Simulation summary

DD-r2SCAN predicts that a Sr dopant on a Hf site (Sr_{Hf}) in monoclinic hafnium dioxide [P2_1/c, no. 14] (spin magnetic moments of 1 and 0 μB in charge states -1 and -2, respectively) (remark: one charge is never the lowest (negative U)) has a ΔQ (-1/-2) of 3.60 amu^½ Å and a maximum ionic displacement between the -1 and -2 charge states of 0.26 Å.